formula, space group, method, rigidity modulus [GPa], elastic modulus [GPa]
Lu3HfCo7Ga, R3m, r2SCAN, 47, 126
TaMo5HTe6Se2, P31, r2SCAN, 17, 44
Ti20Ga7Sn8, Pmma, r2SCAN, 80, 197
Cu2NiGe, P4/mmm, r2SCAN, 56.9, 153